First-principles data

- InIrZr [P6̄2m]: r2SCAN+rVV10 volume per atom 18.7 Å^3/atom